When electrons as charge carriers in Mg2CaF6 [C2/m, #12] is calculated with r2SCAN + spin-orbit coupling, the Seebeck coefficient at 600 K (doping 1e+18 per cm³) is -515 μV/K, the Seebeck coefficient at 600 K (doping 1e+19 per cm³) is -319 μV/K and the Seebeck coefficient at 600 K (doping 1e+20 per cm³) is -140 μV/K.
We ran HSE06 + spin-orbit coupling on electrons as charge carriers in V2Ba2O7 [P-1, #2] (remark: The electrons are so heavy that they may hop rather than move in bands, which the calculation assumes) and found that its Seebeck coefficient at 600 K (doping 1e+18 per cm³) is -811 μV/K, its Seebeck coefficient at 600 K (doping 1e+19 per cm³) is -612 μV/K, its Seebeck coefficient at 600 K (doping 1e+20 per cm³) is -414 μV/K and its Seebeck coefficient at 600 K (doping 1e+21 per cm³) is -220 μV/K.
We ran HSE06 + spin-orbit coupling on p-type conduction in CdHgSe2 [Pmn2_1, #31] and found that its Seebeck coefficient at 600 K (doping 1e+18 per cm³) is 559 μV/K and its Seebeck coefficient at 600 K (doping 1e+21 per cm³) is 78 μV/K.
When p-type conduction in TiGa2MgO6 [R3, #146] is calculated with r2SCAN + spin-orbit coupling, the Seebeck coefficient at 600 K (doping 1e+18 per cm³) is 853 μV/K, the Seebeck coefficient at 600 K (doping 1e+19 per cm³) is 655 μV/K, the Seebeck coefficient at 600 K (doping 1e+20 per cm³) is 457 μV/K and the Seebeck coefficient at 600 K (doping 1e+21 per cm³) is 265 μV/K.
When holes in rock-salt CaO [Fm-3m] is calculated with r2SCAN + spin-orbit coupling, the Seebeck coefficient at 600 K (doping 1e+18 per cm³) is 754 μV/K, the Seebeck coefficient at 600 K (doping 1e+19 per cm³) is 556 μV/K, the Seebeck coefficient at 600 K (doping 1e+20 per cm³) is 360 μV/K and the Seebeck coefficient at 600 K (doping 1e+21 per cm³) is 180 μV/K.
We ran HSE06 + spin-orbit coupling on p-type conduction in Ag2S2O7 [P-1, #2] (remark: The holes are so heavy that they may hop rather than move in bands, which the calculation assumes) and found that its Seebeck coefficient at 600 K (doping 1e+18 per cm³) is 797 μV/K, its Seebeck coefficient at 600 K (doping 1e+19 per cm³) is 599 μV/K, its Seebeck coefficient at 600 K (doping 1e+20 per cm³) is 401 μV/K and its Seebeck coefficient at 600 K (doping 1e+21 per cm³) is 205 μV/K.
When electrons as charge carriers in HoCsS2 [R-3m, #166] is calculated with HSE06, the Seebeck coefficient at 600 K (doping 1e+18 per cm³) is -598 μV/K, the Seebeck coefficient at 600 K (doping 1e+19 per cm³) is -400 μV/K, the Seebeck coefficient at 600 K (doping 1e+20 per cm³) is -210 μV/K and the Seebeck coefficient at 600 K (doping 1e+21 per cm³) is -68 μV/K.
When electrons as charge carriers in calcite CaCO3 [R-3c, #167] is calculated with HSE06 + spin-orbit coupling, the Seebeck coefficient at 600 K (doping 1e+18 per cm³) is -742 μV/K, the Seebeck coefficient at 600 K (doping 1e+19 per cm³) is -544 μV/K, the Seebeck coefficient at 600 K (doping 1e+20 per cm³) is -348 μV/K and the Seebeck coefficient at 600 K (doping 1e+21 per cm³) is -175 μV/K.
We ran HSE06 + spin-orbit coupling on holes in Ti3Ni4Sb4 [I-42m] and found that its Seebeck coefficient at 600 K (doping 1e+18 per cm³) is 684 μV/K, its Seebeck coefficient at 600 K (doping 1e+19 per cm³) is 496 μV/K, its Seebeck coefficient at 600 K (doping 1e+20 per cm³) is 304 μV/K and its Seebeck coefficient at 600 K (doping 1e+21 per cm³) is 145 μV/K.
We ran r2SCAN + spin-orbit coupling on p-type conduction in ZnSb2F12 [P-1, #2] (remark: The holes are so heavy that they may hop rather than move in bands, which the calculation assumes) and found that its Seebeck coefficient at 600 K (doping 1e+18 per cm³) is 873 μV/K, its Seebeck coefficient at 600 K (doping 1e+19 per cm³) is 675 μV/K, its Seebeck coefficient at 600 K (doping 1e+20 per cm³) is 476 μV/K and its Seebeck coefficient at 600 K (doping 1e+21 per cm³) is 279 μV/K.
We ran HSE06 + spin-orbit coupling on electrons in CuScW2O8 [P-1] and found that its Seebeck coefficient at 600 K (doping 1e+18 per cm³) is -738 μV/K, its Seebeck coefficient at 600 K (doping 1e+19 per cm³) is -540 μV/K, its Seebeck coefficient at 600 K (doping 1e+20 per cm³) is -343 μV/K and its Seebeck coefficient at 600 K (doping 1e+21 per cm³) is -158 μV/K.
When holes in RbVO2(SO4)·3H2O [P21] is calculated with r2SCAN + spin-orbit coupling (remark: The holes are so heavy that they may hop rather than move in bands, which the calculation assumes), the Seebeck coefficient at 600 K (doping 1e+18 per cm³) is 855 μV/K, the Seebeck coefficient at 600 K (doping 1e+19 per cm³) is 657 μV/K, the Seebeck coefficient at 600 K (doping 1e+20 per cm³) is 458 μV/K and the Seebeck coefficient at 600 K (doping 1e+21 per cm³) is 260 μV/K.
When p-type conduction in TiBaTeO6 [P312, #149] is calculated with r2SCAN + spin-orbit coupling, the Seebeck coefficient at 600 K (doping 1e+18 per cm³) is 790 μV/K, the Seebeck coefficient at 600 K (doping 1e+19 per cm³) is 592 μV/K, the Seebeck coefficient at 600 K (doping 1e+20 per cm³) is 394 μV/K and the Seebeck coefficient at 600 K (doping 1e+21 per cm³) is 201 μV/K.
We ran r2SCAN + spin-orbit coupling on p-type conduction in CuSrSeF [P4/nmm, #129] and found that its Seebeck coefficient at 600 K (doping 1e+18 per cm³) is 690 μV/K, its Seebeck coefficient at 600 K (doping 1e+19 per cm³) is 492 μV/K, its Seebeck coefficient at 600 K (doping 1e+20 per cm³) is 297 μV/K and its Seebeck coefficient at 600 K (doping 1e+21 per cm³) is 117 μV/K.
When p-type conduction in ZnMgSrF6 [P-31c, #163] is calculated with HSE06 + spin-orbit coupling (remark: The holes are so heavy that they may hop rather than move in bands, which the calculation assumes), the Seebeck coefficient at 600 K (doping 1e+18 per cm³) is 879 μV/K, the Seebeck coefficient at 600 K (doping 1e+19 per cm³) is 681 μV/K, the Seebeck coefficient at 600 K (doping 1e+20 per cm³) is 482 μV/K and the Seebeck coefficient at 600 K (doping 1e+21 per cm³) is 284 μV/K.
We ran r2SCAN + spin-orbit coupling on p-type conduction in InGeO3 [P-31m, #162] and found that its Seebeck coefficient at 600 K (doping 1e+18 per cm³) is 678 μV/K, its Seebeck coefficient at 600 K (doping 1e+19 per cm³) is 480 μV/K, its Seebeck coefficient at 600 K (doping 1e+20 per cm³) is 287 μV/K and its Seebeck coefficient at 600 K (doping 1e+21 per cm³) is 126 μV/K.
We ran HSE06 + spin-orbit coupling on p-type conduction in Ag2SiS3 [Cmc2_1, #36] and found that its Seebeck coefficient at 600 K (doping 1e+18 per cm³) is 623 μV/K, its Seebeck coefficient at 600 K (doping 1e+19 per cm³) is 425 μV/K, its Seebeck coefficient at 600 K (doping 1e+20 per cm³) is 231 μV/K and its Seebeck coefficient at 600 K (doping 1e+21 per cm³) is 85 μV/K.
When electrons as charge carriers in In2YbSe4 [Cccm, #66] is calculated with HSE06 + spin-orbit coupling, the Seebeck coefficient at 600 K (doping 1e+18 per cm³) is -615 μV/K, the Seebeck coefficient at 600 K (doping 1e+19 per cm³) is -423 μV/K, the Seebeck coefficient at 600 K (doping 1e+20 per cm³) is -231 μV/K and the Seebeck coefficient at 600 K (doping 1e+21 per cm³) is -66 μV/K.
When p-type conduction in Mg3SeS2 [Immm, #71] is calculated with HSE06 + spin-orbit coupling, the Seebeck coefficient at 600 K (doping 1e+18 per cm³) is 655 μV/K, the Seebeck coefficient at 600 K (doping 1e+19 per cm³) is 456 μV/K, the Seebeck coefficient at 600 K (doping 1e+20 per cm³) is 261 μV/K and the Seebeck coefficient at 600 K (doping 1e+21 per cm³) is 98 μV/K.
We ran HSE06 + spin-orbit coupling on electrons as charge carriers in AcBr3 [P6_3/m, #176] and found that its Seebeck coefficient at 600 K (doping 1e+18 per cm³) is -542 μV/K, its Seebeck coefficient at 600 K (doping 1e+19 per cm³) is -346 μV/K, its Seebeck coefficient at 600 K (doping 1e+20 per cm³) is -162 μV/K and its Seebeck coefficient at 600 K (doping 1e+21 per cm³) is -47 μV/K.
We ran r2SCAN + spin-orbit coupling on electrons as charge carriers in Ga2MgGeN4 [I-42m, #121] and found that its Seebeck coefficient at 600 K (doping 1e+18 per cm³) is -384 μV/K, its Seebeck coefficient at 600 K (doping 1e+19 per cm³) is -196 μV/K and its Seebeck coefficient at 600 K (doping 1e+20 per cm³) is -63 μV/K.
When electrons as charge carriers in AlInAs2 [R3m, #160] is calculated with r2SCAN + spin-orbit coupling, the Seebeck coefficient at 600 K (doping 1e+18 per cm³) is -284 μV/K, the Seebeck coefficient at 600 K (doping 1e+19 per cm³) is -138 μV/K and the Seebeck coefficient at 600 K (doping 1e+20 per cm³) is -114 μV/K.
We ran HSE06 + spin-orbit coupling on electrons as charge carriers in BaMo2O12P2 [P2_1/c, #14] (remark: The electrons are so heavy that they may hop rather than move in bands, which the calculation assumes) and found that its Seebeck coefficient at 600 K (doping 1e+18 per cm³) is -814 μV/K, its Seebeck coefficient at 600 K (doping 1e+19 per cm³) is -615 μV/K, its Seebeck coefficient at 600 K (doping 1e+20 per cm³) is -417 μV/K and its Seebeck coefficient at 600 K (doping 1e+21 per cm³) is -219 μV/K.
We ran r2SCAN + spin-orbit coupling on electrons as charge carriers in Ca6Si2NF [Fm-3m, #225] (remark: The undoped crystal's own electrons and holes change the coefficient by 10 μV/K or more up to 10¹⁸ per cm³ at 600 K and up to 10¹⁹ at 900 K, and the second set's often at heavier doping and lower temperature too. Those values, of which some even have their sign reversed, hang on the gap, and on giving electrons and holes the same relaxation time. r2SCAN usually makes a gap too narrow. HSE06 gives these bands a gap of 0.66 eV) and found that its Seebeck coefficient at 600 K (doping 1e+18 per cm³) is -249 μV/K, its Seebeck coefficient at 600 K (doping 1e+19 per cm³) is -258 μV/K and its Seebeck coefficient at 600 K (doping 1e+20 per cm³) is -111 μV/K.
When p-type conduction in RhPS4 [P-1, #2] is calculated with r2SCAN + spin-orbit coupling (remark: The undoped crystal's own electrons and holes change the coefficient by 10 μV/K or more up to 10¹⁸ per cm³ at 900 K, and the second set's often at heavier doping and lower temperature too. Those values hang on the gap, and on giving electrons and holes the same relaxation time. r2SCAN usually makes a gap too narrow. HSE06 gives these bands a gap of 2.11 eV), the Seebeck coefficient at 600 K (doping 1e+18 per cm³) is 757 μV/K, the Seebeck coefficient at 600 K (doping 1e+19 per cm³) is 559 μV/K, the Seebeck coefficient at 600 K (doping 1e+20 per cm³) is 361 μV/K and the Seebeck coefficient at 600 K (doping 1e+21 per cm³) is 167 μV/K.
When p-type conduction in cubic RuSe2 is calculated with r2SCAN + spin-orbit coupling (remark: The undoped crystal's own electrons and holes change the coefficient by 10 μV/K or more up to 10¹⁹ per cm³ at 600 K and up to 10²⁰ at 900 K, and the second set's often at heavier doping and lower temperature too. Those values, of which some even have their sign reversed, hang on the gap, and on giving electrons and holes the same relaxation time. r2SCAN usually makes a gap too narrow. HSE06 gives these bands a gap of 1.24 eV), the Seebeck coefficient at 600 K (doping 1e+18 per cm³) is -236 μV/K, the Seebeck coefficient at 600 K (doping 1e+19 per cm³) is 458 μV/K, the Seebeck coefficient at 600 K (doping 1e+20 per cm³) is 463 μV/K and the Seebeck coefficient at 600 K (doping 1e+21 per cm³) is 272 μV/K.
We ran r2SCAN + spin-orbit coupling on p-type conduction in trechmannite AgAsS2 and found that its Seebeck coefficient at 600 K (doping 1e+18 per cm³) is 769 μV/K, its Seebeck coefficient at 600 K (doping 1e+19 per cm³) is 570 μV/K, its Seebeck coefficient at 600 K (doping 1e+20 per cm³) is 372 μV/K and its Seebeck coefficient at 600 K (doping 1e+21 per cm³) is 169 μV/K.
When p-type conduction in WO8P2 [C2/m, #12] is calculated with HSE06 + spin-orbit coupling (remark: The holes are so heavy that they may hop rather than move in bands, which the calculation assumes), the Seebeck coefficient at 600 K (doping 1e+18 per cm³) is 764 μV/K, the Seebeck coefficient at 600 K (doping 1e+19 per cm³) is 566 μV/K, the Seebeck coefficient at 600 K (doping 1e+20 per cm³) is 366 μV/K and the Seebeck coefficient at 600 K (doping 1e+21 per cm³) is 160 μV/K.
We ran r2SCAN + spin-orbit coupling on holes in Ba2SiSe3S [P21/m] and found that its Seebeck coefficient at 600 K (doping 1e+18 per cm³) is 654 μV/K, its Seebeck coefficient at 600 K (doping 1e+19 per cm³) is 456 μV/K, its Seebeck coefficient at 600 K (doping 1e+20 per cm³) is 260 μV/K and its Seebeck coefficient at 600 K (doping 1e+21 per cm³) is 78 μV/K.
When p-type conduction in Ba(ClO3)2·H2O [C2/c, #15] is calculated with r2SCAN + spin-orbit coupling (remark: The holes are so heavy that they may hop rather than move in bands, which the calculation assumes), the Seebeck coefficient at 600 K (doping 1e+18 per cm³) is 809 μV/K, the Seebeck coefficient at 600 K (doping 1e+19 per cm³) is 611 μV/K, the Seebeck coefficient at 600 K (doping 1e+20 per cm³) is 412 μV/K and the Seebeck coefficient at 600 K (doping 1e+21 per cm³) is 212 μV/K.
When electrons in Cd5TeSe4 [P3m1] is calculated with HSE06 + spin-orbit coupling, the Seebeck coefficient at 600 K (doping 1e+18 per cm³) is -301 μV/K and the Seebeck coefficient at 600 K (doping 1e+19 per cm³) is -124 μV/K.
When holes in TbAgPb [P63mc] is calculated with r2SCAN + spin-orbit coupling (remark: The undoped crystal's own electrons and holes change the coefficient by 10 μV/K or more up to 10²⁰ per cm³ at 300 K, up to 10²⁰ at 600 K and up to 10²¹ at 900 K, and the second set's often at heavier doping and lower temperature too. Those values, of which some even have their sign reversed, hang on the overlap, and on giving electrons and holes the same relaxation time. r2SCAN can close a real gap. In the DFT code and without spin-orbit coupling, HSE06 gives these bands no gap), the Seebeck coefficient at 600 K (doping 1e+18 per cm³) is -28 μV/K, the Seebeck coefficient at 600 K (doping 1e+19 per cm³) is -28 μV/K, the Seebeck coefficient at 600 K (doping 1e+20 per cm³) is -26 μV/K and the Seebeck coefficient at 600 K (doping 1e+21 per cm³) is 20 μV/K.